Crystal  System  Theory  Remark  Atomic binding energy to the surface, referenced to the atom in vacuum (positive if bound) [eV]
one adsorbed Pd atom on the bare (110) surface of InP  reactive adsorption included  r2SCAN+rVV10  this method missed its lab check; an atom lies within the surface; it reacts with the surface, and a lower structure may well be missing  3.89
a single Bi adatom on monolayer 1T-SnS2  unreacted with the surface  HSE06+D3(BJ)//r2SCAN+rVV10  the same calculation in r2SCAN+rVV10 missed its lab check; the intact adatom is only metastable  0.75
isolated Mg adatom on NH-terminated TiN(111) (1 ML NH on the sites of the next N layer)  adsorption only, no surface reaction  RPBE  the same calculation in r2SCAN+rVV10 missed its lab check; an idealized termination  0.88
lone zinc adatom on a hexagonal BN monolayer  adsorption only, no surface reaction  rev-vdW-DF2  the same calculation in r2SCAN+rVV10 missed its lab check  0.12
single Pt_ad on Mo(110) + 0.5 ML O (2×1 adlayer in 3-fold hollows)  reactive adsorption included  RPBE  the same calculation in r2SCAN+rVV10 missed its lab check; may include a change of the surface itself; it reacts with the surface, and a lower structure may well be missing  4.69
adsorbed In monomer on the p(2×2) buckled-dimer phase of clean Si(100)  adsorption only, no surface reaction  rev-vdW-DF2  the same calculation in r2SCAN+rVV10 missed its lab check  2.58
W/m-WO3(001) (single adatom, clean surface)  adsorption only, no surface reaction  rev-vdW-DF2  the same calculation in r2SCAN+rVV10 missed its lab check; may include a change of the surface itself; an atom lies within the surface; rests on an intact structure that is metastable against reacting with the surface  6.86
one adsorbed Mn atom on the bare (110) surface of RuAl  adsorption only, no surface reaction  GGA-PBEsol  the same calculation in r2SCAN+rVV10 missed its lab check  3.89
single Mn atom adsorbed on the bare Ta-terminated θ-TaN(0001) surface  adsorption only, no surface reaction  GGA-PBEsol  the same calculation in r2SCAN+rVV10 missed its lab check  3.76
single Ag adatom on bare C54-TiSi2(001)  reactive adsorption included  r2SCAN+rVV10  this method missed its lab check; may include a change of the surface itself; it reacts with the surface, and a lower structure may well be missing; the thin slab distorts; the surface is metastable, as it has a lower form  3.11
one adsorbed Zn atom on the bare (100) surface of TiC  adsorption only, no surface reaction  r2SCAN+rVV10  this method missed its lab check  0.42
a single W adatom on bare monoclinic ZrO2(-111)  unreacted with the surface  GGA-PBEsol  the same calculation in r2SCAN+rVV10 missed its lab check; rests on an intact structure that is metastable against reacting with the surface  3.39
single Ir adatom on hydroxylated monoclinic HfO2(-111), with 2.3 terminal OH and 2.3 bridging OH per nm²  reactive adsorption included  GGA-PBEsol  the same calculation in r2SCAN+rVV10 missed its lab check; it reacts with the surface, and a lower structure may well be missing  4.71
one adsorbed Zn atom on the bare (110) surface of RuO2  adsorption only, no surface reaction  RPBE  the same calculation in r2SCAN+rVV10 missed its lab check; the slab's magnetism may be an artefact  0.50
a single Bi adatom on monolayer MoSe2  unreacted with the surface  r2SCAN+rVV10  this method missed its lab check  0.33
a single Bi adatom on bare GaN(10-10)  unreacted with the surface  HSE06+D3(BJ)//r2SCAN+rVV10  the same calculation in r2SCAN+rVV10 missed its lab check  2.30